Simulation summary

formula  symmetry  case  theory  remark  result
GeI$_3$  R$\bar{3}$  -  PET-OMAD-S+D3(BJ) (machine-learned potential)  -  volume 36.7 Å³ per atom
Ga$_2$Co$_2$Se$_5$  P$\bar{3}$m1  at the lattice parameters of Mn$_2$Ga$_2$Se$_5$  r²SCAN+rVV10  -  density of states within about 0.2 eV of the Fermi level 0.229 states/eV per atom; largest spin moment on one atom 1.253 μB; orbital moment of the most magnetic element 0.039 μB
NbGaF$_8$  Cmmm  -  DD-RSH-CAM  -  theoretical band gap 9.02 eV
TiKCs$_2$F$_6$  Fm$\bar{3}$m  -2.25% (111) biaxial strain  rSCAN  -  magnetic moment 0.10 μB per atom
ordered Al$_{0.5}$In$_{1.5}$Ge$_2$O$_7$  R$\bar{3}$m  -  r²SCAN  -  electron effective mass 0.24 electron masses
PtSnHfTe$_6$  Cm  -  r²SCAN  -  mean distance from the Hf site to its 6 nearest neighbours 2.899 Å
InCd$_2$CuS$_4$  Cm  -  N12  doubtful: the gap is so narrow that the bands may be inverted  electron effective mass 0.10 electron masses
normal spinel magnesium aluminate  -  -0.75% [111] uniaxial strain  HSE06  doubtful: the k-mesh, or the interpolation on it, may be too coarse  onset of strong absorption (10 per μm) 7.535 eV
ordered Hf$_{1.5}$Ti$_{0.5}$BiAs  P3m1  -  PET-OMAD-S (machine-learned potential)  -  formation energy -0.66 eV per atom
Ni$_5$Co  P4/mmm  +1% (001) biaxial strain  PBEsol  -  strain normal to the (001) plane -1.110 %
LaGa3  I4/mmm  -  PBEsol+SOC  -  density of states within about 0.4 eV of the Fermi level 0.600 states/eV per atom
VLiPO$_5$  C2/m  -  PET-OMat-S+D3(BJ) (machine-learned potential)  -  energy relative to the Pnma structure 132.0 meV/atom
LaSeH  P-6m2  -  BEEF-vdW  without LO-TO splitting  highest zone-center phonon 965 cm⁻¹
ZnKRbS  F$\bar{4}$3m  -  RPA@r²SCAN  doubtful: it includes the strain energy of another functional's geometry  formation energy -0.69 eV per atom
SnV2S5Te  P3m1  +1% biaxial strain in the (0001) plane  LDA  -  theoretical band gap 0.00 eV
Pt$_2$Co  I4/mmm  -1% (001) biaxial strain  r²SCAN  -  density of states within about 0.2 eV of the Fermi level 0.688 states/eV per atom; mean Fermi velocity 5.489 10⁵ m/s; spin polarisation near the Fermi level -51.52 %; largest spin moment on one atom 2.182 μB